When vacant O site near the boundary between non-crystalline HfO2 and non-crystalline Al2O3 (site with 2 Al and 1 Hf neighbors in amorphous Al2O3, 0.5 Å away from interface 2) is calculated with r²SCAN (remark: one site in one model; a metastable level in HSE06; a nearby site is lower; a lower state of another sort isn't counted; not converged with the cell's size; a lower structure may be missing; the same calculation in HSE06 missed its lab check), the Et − Ev (+2/+1), a-HfO2 is 2.20 eV. We ran HSE on interstitial O near the a-HfO2/a-SiO2 interface (2.2 Å into the amorphous SiO2 from interface 2, bonded to 1 O + 1 Si at charge 0, bonded to 1 Hf + 1 Si at charge -2) (remark: one site in one model; a metastable level; includes a wider rearrangement of the stack; the defect moves or rebonds away from this site; not converged with the cell's size; this method missed its lab check) and found that its Et − Ev (0/-1), a-HfO2 is 1.82 eV, its conduction band minimum of amorphous HfO2 minus the (0/-1) charge transition level is 3.73 eV, its Et − Ev (0/-1), a-SiO2 is 2.31 eV, its conduction band minimum of amorphous SiO2 minus the (0/-1) charge transition level is 5.16 eV, its Et − Ev (-1/-2), a-HfO2 is 1.09 eV and its conduction band minimum of amorphous HfO2 minus the (-1/-2) charge transition level is 4.47 eV. We ran HSE on a silicon vacancy (V_Si) in the vicinity of the Si(001)-HfO2 interface (HfO2/Si(001) interface 1 at the upper face of the Si, 1.7 Å deep in Si, site with Si coordination number 4) (remark: one site in one model; includes a wider rearrangement of the stack; not converged with the cell's size; this method missed its lab check) and found that its Et − Ev (+1/-1), a-HfO2 is 3.18 eV and its conduction band minimum of amorphous HfO2 minus the (+1/-1) charge transition level is 2.37 eV.